Task: estimate the r2SCAN result for a Zn atom (neighbours O at 1.90, 1.95 and 2.01 Å; H at 1.66 Å; nearest metal Zn at 2.81 Å; 1.66 Å from the defect) at an O vacancy holding one H (charge -1; as H on metal; the missing O was bonded to 4 Zn; nearest metals Zn at 1.7 Å, Zn at 2.0 Å, Zn at 2.3 Å, Zn at 2.7 Å and Zn at 3.3 Å) in amorphous Ga-Zn oxide (Ga:Zn = 1:2) (remark: not checked against measurements; a learned potential made the glass; it may ionize in a larger cell; metals trap two of the electrons, and in HSE06 such forms are almost never as stable as charge +1; includes a lasting rearrangement of the glass; without the cell's charged background, about 0.2 eV higher per unit of positive charge; with the core hole its sign may differ).
Answer: initial-state Zn 1s core-level binding energy shift relative to the Zn average in the defect-free film 0.64 eV and defect-induced initial-state shift in the Zn 1s binding energy of the same atom 0.60 eV

Q: What does r2SCAN give for a Zn atom (bonded to 4 O; 2.77 Å from the defect) at an O vacancy (charge +2; the missing O was bonded to 1 Ga and 3 Zn; nearest metals Ga at 2.1 Å, Zn at 2.7 Å, Zn at 2.8 Å, Zn at 2.9 Å and Ga at 3.2 Å) in amorphous GaZnO_x (Ga/Zn = 1/1) (remark: not checked against measurements; a learned potential made the glass; includes a lasting rearrangement of the glass; without the cell's charged background, about 0.2 eV higher per unit of positive charge; with the core hole its sign may differ)?
A: The initial-state Zn 1s core-level binding energy shift relative to the Zn average in the defect-free film is 0.21 eV and the defect-induced initial-state shift in the Zn 1s binding energy of the same atom is -0.06 eV.

Task: estimate the r2SCAN result for a Zn atom (bonded to 4 O; to 5 O without the defect; 2.41 Å from the defect) at an O vacancy (charge 0; the missing O was bonded to 3 In and 1 Zn; nearest metals In at 2.2 Å, In at 2.3 Å, Zn at 2.4 Å, Zn at 3.2 Å and Zn at 3.2 Å) in amorphous In-Ga-Zn oxide (In:Ga:Zn = 2:1:3) (remark: not checked against measurements; a learned potential made the glass; it may ionize in a larger cell; includes a lasting rearrangement of the glass; with the core hole its sign may differ).
Answer: initial-state Zn 1s core-level binding energy shift relative to the Zn average in the defect-free film 0.13 eV and defect-induced initial-state shift in the Zn 1s binding energy of the same atom 0.21 eV

Task: estimate the r2SCAN result for a Zn atom (bonded to 4 O; 3.36 Å from the defect) at an O vacancy (charge 0; the missing O was bonded to 3 Ga; nearest metals Ga at 1.5 Å, Ga at 1.9 Å, Ga at 2.2 Å, Ga at 3.1 Å and Zn at 3.4 Å) in amorphous Ga-Zn oxide (Ga:Zn = 2:1) (remark: not checked against measurements; a learned potential made the glass; includes a lasting rearrangement of the glass; with the core hole its sign may differ).
Answer: initial-state Zn 1s core-level binding energy shift relative to the Zn average in the defect-free film 0.03 eV and defect-induced initial-state shift in the Zn 1s binding energy of the same atom 0.15 eV

Q: What does r2SCAN give for a Zn atom (bonded to 4 O; 2.92 Å from the defect) at an O vacancy with one H 2.1 Å away (charge -1; as H on metal; the missing O was bonded to 1 Ga and 2 Zn; the metals nearest to the vacant site are Zn at 1.4 Å, Ga at 1.6 Å, Zn at 2.8 Å, Zn at 3.4 Å and Zn at 3.6 Å) in InGaZnO4 with an amorphous structure (remark: not checked against measurements; a learned potential made the glass; metals trap two of the electrons, and in HSE06 such forms are almost never as stable as charge +1; without the cell's charged background, about 0.2 eV higher per unit of positive charge; with the core hole its sign may differ)?
A: The initial-state Zn 1s core-level binding energy shift relative to the Zn average in the defect-free film is 0.08 eV and the defect-induced initial-state shift in the Zn 1s binding energy of the same atom is -0.19 eV.

Task: estimate the r2SCAN result for a Zn atom (neighbours O at 2.00, 2.02, 2.04 and 2.08 Å; nearest metal Zn at 2.76 Å) in amorphous InZnO_x (In/Zn = 1/1) (no defects, quench #6) (remark: not checked against measurements; a learned potential made the glass).
Answer: initial-state Zn 1s core-level binding energy shift relative to the Zn average in the defect-free film 0.40 eV

Q: What does r2SCAN give for a Zn atom (bonded to 4 O; 2.52 Å from the defect) at interstitial H (charge -1; as a hydroxyl; nearest metals Zn at 2.5 Å, Zn at 2.6 Å, Zn at 2.7 Å, Zn at 2.8 Å and Zn at 2.9 Å) in amorphous GaZnO_x (Ga/Zn = 1/5) (remark: not checked against measurements; a learned potential made the glass; metals trap two of the electrons, and in HSE06 such forms are almost never as stable as charge +1; includes a lasting rearrangement of the glass; without the cell's charged background, about 0.2 eV higher per unit of positive charge; with the core hole its sign may differ)?
A: The initial-state Zn 1s core-level binding energy shift relative to the Zn average in the defect-free film is 0.37 eV and the defect-induced initial-state shift in the Zn 1s binding energy of the same atom is 0.24 eV.

Task: estimate the r2SCAN result for a Zn atom (bonded to 3 O and 1 H; to 4 O without the defect; 1.71 Å from the defect) at interstitial H (charge -1; as H on metal; nearest metals Zn at 1.6 Å, Zn at 1.7 Å, In at 2.8 Å, Zn at 2.8 Å and Zn at 3.3 Å) in amorphous InZnO_x (In/Zn = 1/2) (remark: not checked against measurements; a learned potential made the glass; usually not the lowest form at this charge; without the cell's charged background, about 0.2 eV higher per unit of positive charge; with the core hole its sign may differ).
Answer: initial-state Zn 1s core-level binding energy shift relative to the Zn average in the defect-free film 0.20 eV and defect-induced initial-state shift in the Zn 1s binding energy of the same atom 0.19 eV

Q: What does r2SCAN give for a Zn atom (neighbours O at 2.03, 2.05, 2.07, 2.29 and 2.31 Å; H at 1.69 Å; nearest metal Zn at 2.77 Å; 1.69 Å from the defect) at an O vacancy holding one H (charge -1; as H on metal; the missing O was bonded to 1 In, 2 Ga and 1 Zn; nearest metals Ga at 1.8 Å, In at 1.9 Å, Ga at 2.3 Å, Zn at 2.3 Å and Ga at 3.5 Å) in amorphous multicomponent oxide with In, Ga and Zn cations in a mole ratio of 3:2:1 (remark: not checked against measurements; a learned potential made the glass; metals trap two of the electrons, and in HSE06 such forms are almost never as stable as charge +1; without the cell's charged background, about 0.2 eV higher per unit of positive charge; with the core hole its sign may differ)?
A: The initial-state Zn 1s core-level binding energy shift relative to the Zn average in the defect-free film is 0.18 eV and the defect-induced initial-state shift in the Zn 1s binding energy of the same atom is -0.07 eV.

Q: What does r2SCAN give for a Zn atom (bonded to 4 O; 2.37 Å from the defect) at interstitial H (charge +1; as a hydroxyl; nearest metals Zn at 2.3 Å, Zn at 2.4 Å, Ga at 2.5 Å, Zn at 2.6 Å and Ga at 2.7 Å) in amorphous multicomponent oxide with In, Ga and Zn cations in a mole ratio of 1:3:6 (remark: not checked against measurements; a learned potential made the glass; without the cell's charged background, about 0.2 eV higher per unit of positive charge; with the core hole its sign may differ)?
A: The initial-state Zn 1s core-level binding energy shift relative to the Zn average in the defect-free film is 0.17 eV and the defect-induced initial-state shift in the Zn 1s binding energy of the same atom is 0.11 eV.

Q: What does r2SCAN give for a Zn atom (bonded to 5 O; 3.20 Å from the defect) at an O vacancy with one H 2.4 Å away (charge -1; as H on metal; the missing O was bonded to 1 In and 2 Zn; the metals nearest to the vacant site are Zn at 1.5 Å, Zn at 1.6 Å, In at 2.4 Å, Zn at 2.8 Å and Zn at 2.9 Å) in amorphous In-Ga-Zn oxide (In:Ga:Zn = 5:1:6) (remark: not checked against measurements; a learned potential made the glass; it may ionize in a larger cell; metals trap two of the electrons, and in HSE06 such forms are almost never as stable as charge +1; without the cell's charged background, about 0.2 eV higher per unit of positive charge; with the core hole its sign may differ)?
A: The initial-state Zn 1s core-level binding energy shift relative to the Zn average in the defect-free film is -0.10 eV and the defect-induced initial-state shift in the Zn 1s binding energy of the same atom is -0.08 eV.

Task: estimate the r2SCAN result for a Zn atom (bonded to 4 O; 3.83 Å from the defect) at an O vacancy (charge +2; the missing O was bonded to 2 In and 2 Zn; nearest metals In at 2.4 Å, In at 2.5 Å, Zn at 2.5 Å, Zn at 2.9 Å and Zn at 2.9 Å) in amorphous InZnO_x (In/Zn = 1/3) (remark: not checked against measurements; a learned potential made the glass; without the cell's charged background, about 0.2 eV higher per unit of positive charge; with the core hole its sign may differ).
Answer: initial-state Zn 1s core-level binding energy shift relative to the Zn average in the defect-free film -0.07 eV and defect-induced initial-state shift in the Zn 1s binding energy of the same atom 0.10 eV

Q: What does r2SCAN give for a Zn atom (bonded to 5 O; 2.60 Å from the defect) at interstitial H (charge -1; as a hydroxyl; nearest metals Ga at 2.4 Å, Ga at 2.5 Å, Ga at 2.5 Å, Ga at 2.6 Å and Zn at 2.6 Å) in amorphous GaZnO_x (Ga/Zn = 5/1) (remark: not checked against measurements; a learned potential made the glass; metals trap two of the electrons; includes a lasting rearrangement of the glass; without the cell's charged background, about 0.2 eV higher per unit of positive charge; with the core hole its sign may differ)?
A: The initial-state Zn 1s core-level binding energy shift relative to the Zn average in the defect-free film is 0.36 eV and the defect-induced initial-state shift in the Zn 1s binding energy of the same atom is 0.43 eV.

Task: estimate the r2SCAN result for a Zn atom (bonded to 3 O; to 4 O without the defect; 3.11 Å from the defect) at an O vacancy holding one H (charge +1; as H on metal; the missing O was bonded to 1 In and 3 Zn; nearest metals In at 2.0 Å, Zn at 2.1 Å, Zn at 2.3 Å, Zn at 3.1 Å and Zn at 3.2 Å) in amorphous InZnO_x (In/Zn = 1/5) (remark: not checked against measurements; a learned potential made the glass; without the cell's charged background, about 0.2 eV higher per unit of positive charge; with the core hole its sign may differ).
Answer: initial-state Zn 1s core-level binding energy shift relative to the Zn average in the defect-free film 0.59 eV and defect-induced initial-state shift in the Zn 1s binding energy of the same atom 0.53 eV

Q: What does r2SCAN give for a Zn atom (bonded to 4 O; 3.78 Å from the defect) (the higher in shift of 2 such) at an O vacancy (charge +2; the missing O was bonded to 3 In; nearest metals In at 2.0 Å, In at 2.3 Å, Zn at 3.3 Å, In at 3.3 Å and In at 3.6 Å) in amorphous InZnO_x (In/Zn = 2/1) (remark: not checked against measurements; a learned potential made the glass; the structure isn't a minimum in HSE06; includes a lasting rearrangement of the glass; without the cell's charged background, about 0.2 eV higher per unit of positive charge; with the core hole its sign may differ)?
A: The initial-state Zn 1s core-level binding energy shift relative to the Zn average in the defect-free film is 0.26 eV and the defect-induced initial-state shift in the Zn 1s binding energy of the same atom is -0.01 eV.

Q: What does r2SCAN give for a Zn atom (bonded to 3 O and 1 H; to 3 O without the defect; 2.00 Å from the defect) at interstitial H (charge -1; as H on metal; nearest metals Zn at 1.8 Å, In at 2.0 Å, Zn at 2.0 Å, Ga at 3.1 Å and Zn at 3.6 Å) in amorphous multicomponent oxide with In, Ga and Zn cations in a mole ratio of 1:3:2 (remark: not checked against measurements; a learned potential made the glass; usually not the lowest form at this charge; includes a lasting rearrangement of the glass; without the cell's charged background, about 0.2 eV higher per unit of positive charge; with the core hole its sign may differ)?
A: The initial-state Zn 1s core-level binding energy shift relative to the Zn average in the defect-free film is 0.68 eV and the defect-induced initial-state shift in the Zn 1s binding energy of the same atom is -0.09 eV.

Task: estimate the r2SCAN result for a Zn atom (bonded to 5 O; 3.02 Å from the defect) at an O vacancy holding one H (charge +1; as H on metal; the missing O was bonded to 2 Ga; nearest metals Ga at 1.8 Å, Ga at 2.4 Å, Zn at 2.7 Å, Ga at 2.9 Å and Zn at 3.0 Å) in amorphous multicomponent oxide with In, Ga and Zn cations in a mole ratio of 1:4:1 (remark: not checked against measurements; a learned potential made the glass; without the cell's charged background, about 0.2 eV higher per unit of positive charge; with the core hole its sign may differ).
Answer: initial-state Zn 1s core-level binding energy shift relative to the Zn average in the defect-free film -0.25 eV and defect-induced initial-state shift in the Zn 1s binding energy of the same atom 0.29 eV